Simulation summary

Compound & Space group & Method & B_0 [GPa] \\
\hline
CsZn4Fe5S12 & P1 & r2SCAN & 39 \\
TiVS₂ & #194 & r2SCAN & 106 \\
Nd₂TiVO₆ & #13 & r2SCAN & 177 \\
niobyl phosphate & #92 & r2SCAN & 104 \\
(H₃O)FeO(AsF₆)₂ & #62 & r2SCAN+U+rVV10 & 27 \\
Mn2RuO6 & P42/mnm & r2SCAN & 242 \\
YTaVFe₃ & #160 & PBEsol & 172 \\
Ta₃Mo₃ReOs & #206 & r2SCAN & 280 \\
FeAlSi & #99 & r2SCAN & 114 \\
MnCo₂Al₄ & #166 & r2SCAN & 145 \\
InPaO₄ & #18 & r2SCAN & 100 \\
HfTc4C5 & P63/mmc & r2SCAN & 340 \\
double perovskite bismuth iron chromium oxide & - & r2SCAN+U & 125 \\
MnGeTe3 & C2/m & r2SCAN & 22 \\
Bi₂Sn₃Te₂S₄ & #166 & r2SCAN+rVV10 & 40 \\
CaTiO₂ & #166 & r2SCAN+U & 138 \\